First-principles data

Q: What does PBEsol on r²SCAN geometries give for amorphous Mo2C with one Mo atom replaced by Li (average over sites) (remark: not checked against measurements; a learned potential made the glass; only 1 site gave a value; sites were chosen for an easy hop of the host's atom)?
A: The binding energy of the solute–V_Mo pair at neighbouring sites (positive = bound) is 0.38 eV, the barrier to jump into a neighbouring Mo vacancy is 0.11 eV and the activation energy of the vacancy hop relative to that of Mo itself (difference in barriers minus vacancy binding) is -0.95 eV.